We ran HISS on O interstitial in amorphous InGaZnO₄ (remark: a learned potential made the glass; not checked against measurements, and a related check on crystals missed) and found that its SD of the (0/-2) CTL over sites is 0.24 eV and its standard deviation of ε(0/-2) − E_VBM across sites is 0.29 eV.